Simulation summary

BaCoSeSO8 in No. 8 by GGA-PBEsol -> net spin moment 0.25 Bohr magnetons per atom
Rh3PtTe8 in No. 12, neutral V_Rh (site 1 of 2), 36-atom cell by r²SCAN+SOC -> density of states N(E) averaged over approximately E_F ± 0.4 eV 0.409 states/eV per atom
Ba2LaZrO6 in No. 12 by r²SCAN -> density of states N(E) averaged over approximately E_F ± 0.4 eV 0.904 states/eV per atom
CsC2N5 in C2/c, Ge substituting for C (2-fold site), 1 in 8 by r²SCAN+rVV10 (remark: doubtful: it includes the strain energy of another functional's geometry) -> substitution energy 3.42 eV
Tl2WCl4Br2 in No. 12, neutral Cl_Br, 36-atom cell by r²SCAN+SOC -> density of states N(E) averaged over approximately E_F ± 0.4 eV 0.684 states/eV per atom
Nb4V2Mo3(0001) surface in No. 164, 16.3 Å film by HSE (remark: doubtful: it includes the strain energy of another functional's geometry) -> surface energy per unit area 3.12 J/m^2
Hf4CN3 in No. 123 by GGA-PBEsol -> bulk modulus K 275 GPa
TaMoAs2(10-10) surface in No. 164, 8.6 Å film by MS-PBEl -> workfunction 4.49 eV
AgNiO2 in No. 15 by DFT-LDA -> net spin moment 0.17 Bohr magnetons per atom
M'-type GdTaO4(010) surface, 16.4 Å film by HISS -> net spin moment 1.17 Bohr magnetons per atom
HgZn5S3Se3 in No. 6, neutral S_Se (site 3 of 3), 24-atom cell, from the pure elements by HSE (remark: doubtful: it includes the strain energy of another functional's geometry) -> ΔE_f -0.18 eV
double perovskite Sr2AlNbO6, Se_Al, 1 in 4 by r²SCAN -> substitution energy 10.62 eV
Fe2Ni7 in No. 162 by GGA-PBEsol -> E_form -0.03 eV atom⁻¹
Hf3Ru4Al in No. 166, neutral V_Ru (8-fold site), 32-atom cell by r²SCAN -> mean outward relaxation of the nearest neighbours around the defect -0.024 angstrom, maximum change in position of a host atom 0.145 angstrom
CuAlTe2 in No. 122, Sn_Cu, 1 in 10 by r²SCAN (remark: doubtful) -> substitution energy 2.74 eV
ordered W0.5Mo0.5Ge2(010) surface in No. 65, 16.4 Å film by HSE -> theoretical E_g 0.00 eV
MnRh2Ga4 in P4/mmm, neutral Ga vacancy, 28-atom cell by PBEsol+DMFT -> largest long-lived d-shell local moment in the paramagnetic state 3.058 μ_B, largest instantaneous d-shell magnetic moment 3.319 μ_B
TaNb2As in No. 82 by HSE -> density of states N(E) averaged over approximately E_F ± 0.4 eV 0.466 states/eV per atom
orthorhombic CuGeO3 in No. 51, Pb_Ge, 1 in 8 by r²SCAN+rVV10 (remark: not the ground state; doubtful: it includes the strain energy of another functional's geometry) -> substitution energy 3.49 eV
WMoGeSi3 in No. 123, neutral V_Si (next to 4 Ge, 1 Mo, 1 Si and 4 W), 48-atom cell by HSE -> density of states N(E) averaged over approximately E_F ± 0.4 eV 0.215 states/eV per atom
RbKAg2Cl6 in No. 2 by BEEF-vdW -> isotropic shear modulus μ (Hill approximation) 4.87 GPa, Young's modulus E in the Hill approximation 13.02 GPa, Voigt-Reuss-Hill Poisson ratio ν_VRH 0.336, isotropic aggregate V_P 2.635 km s⁻¹, transverse acoustic velocity v_T in polycrystalline form 1.310 km s⁻¹, elastic-constant Debye temperature T_D 137.4 K
Ba4AgGe(001) surface in No. 15, 12.3 Å film by MGGAC -> workfunction 2.28 eV
YZrBi in No. 139 by HSE -> density of states N(E) averaged over approximately E_F ± 0.2 eV 0.812 states/eV per atom
Cu2GaAlS4 in No. 121, Zn_Cu, 25% Zn by r²SCAN+D3(BJ) -> theoretical largest gap near E_F 0.854 eV, theoretical highest occupied to lowest unoccupied eigenvalue gap 0.000 eV